{"formula": "RbCrP2Se4S3", "sg": "C2", "xc": "r2SCAN+rVV10", "volume [Å³/atom]": 25.7}
{"formula": "Cr1 Fe14 Zn1", "sg": "Cmmm, orthorhombic", "xc": "r2SCAN meta-GGA", "volume [Å³/atom]": 11.9}